According to DFT (r2SCAN), hexagonal Zr3Ir2PtGa3 [P-62m] has a magnetization M of 0.00 μB/atom. At the r2SCAN+rVV10 level, RbAsF6 [R-3] shows a magnetization M of 0.00 μB/atom. At the r2SCAN+rVV10 level, trigonal KTi2TaS6 [P-31m] shows a magnetization M of 0.00 μB/atom. According to DFT (PBE), cubic Ca2AgGa [Fm-3m] has a magnetization M of 0.00 μB/atom. At the DFT (r2SCAN) level, hexagonal TiTe [P-6m2] shows a magnetization M of 0.00 μB/atom. According to DFT (r2SCAN), rhombohedral CuTh2N3 [R-3m] has a magnetization M of 0.00 μB/atom. At the DFT (r2SCAN) level, hexagonal InMo3Te3 [P6_3/m] shows a magnetization M of 0.00 μB/atom. At the DFT (r2SCAN) level, triclinic PdV2O6 [P-1] shows a magnetization M of 0.00 μB/atom.